PBEsol + Boltzmann transport with electron-phonon scattering gives LiPtIn2 in Fm-3m (remark: the same calculation in r2SCAN missed its lab check) a phonon-limited resistivity at 295 K of 11.1 μΩ cm and an electron mean free path at 295 K, as ρλ over the phonon-limited resistivity of 10.5 nm. r2SCAN + Boltzmann transport with electron-phonon scattering predicts that AgCa in Cmcm (a < c < b) (remark: this method missed its lab check) has a phonon-limited resistivity at 295 K (along a) of 15.1 μΩ cm, a phonon-limited resistivity at 295 K (along b) of 13.5 μΩ cm, a phonon-limited resistivity at 295 K (along c) of 7.49 μΩ cm, a phonon-limited resistivity at 295 K (from the conductivity's mean over directions) of 11.0 μΩ cm and an electron mean free path at 295 K, as ρλ over the phonon-limited resistivity of 12.2 nm. r2SCAN + Boltzmann transport with electron-phonon scattering predicts that gamma-TiH in P42/mmc (remark: this method missed its lab check; the lattice has imaginary phonons at 295 K in one or more functionals; may not be converged) has a phonon-limited resistivity at 295 K (along a) of 53.1 μΩ cm, a phonon-limited resistivity at 295 K (along c) of 16.8 μΩ cm, a phonon-limited resistivity at 295 K (from the conductivity's mean over directions) of 30.8 μΩ cm and an electron mean free path at 295 K, as ρλ over the phonon-limited resistivity of 4.78 nm. PBEsol + Boltzmann transport with electron-phonon scattering gives Sr₂N in R3̄m (remark: the same calculation in r2SCAN missed its lab check; without dispersion, so weakly bound layers or chains may lie too far apart) a phonon-limited resistivity at 295 K (along a) of 6.35 μΩ cm, a phonon-limited resistivity at 295 K (along c) of 68.1 μΩ cm, a phonon-limited resistivity at 295 K (from the conductivity's mean over directions) of 9.10 μΩ cm and an electron mean free path at 295 K, as ρλ over the phonon-limited resistivity of 35.4 nm. r2SCAN + Boltzmann transport predicts that Ga₃Ni₂ in P3̄m1 (remark: this method missed its lab check) has a phonon-limited resistivity at 295 K (along a) of 6.11 μΩ cm, a phonon-limited resistivity at 295 K (along c) of 8.91 μΩ cm and a phonon-limited resistivity at 295 K (averaged over directions) of 6.82 μΩ cm. PBEsol + Boltzmann transport with electron-phonon scattering gives CsCl-type GaRu (remark: the same calculation in r2SCAN missed its lab check) a phonon-limited resistivity at 295 K of 10.8 μΩ cm and an electron mean free path at 295 K, as ρλ over the phonon-limited resistivity of 5.27 nm. RPBE + Boltzmann transport with electron-phonon scattering gives InBi in P4/nmm (remark: the same calculation in r2SCAN missed its lab check; without dispersion, so weakly bound layers or chains may lie too far apart) a phonon-limited resistivity at 295 K (along a) of 34.4 μΩ cm, a phonon-limited resistivity at 295 K (along c) of 62.5 μΩ cm, a phonon-limited resistivity at 295 K (from the conductivity's mean over directions) of 40.4 μΩ cm and an electron mean free path at 295 K, as ρλ over the phonon-limited resistivity of 7.21 nm. PBEsol + Boltzmann transport with electron-phonon scattering gives PbCdNa₂ in F4̄3m (remark: the same calculation in r2SCAN missed its lab check) a phonon-limited resistivity at 295 K of 26.2 μΩ cm and an electron mean free path at 295 K, as ρλ over the phonon-limited resistivity of 15.0 nm.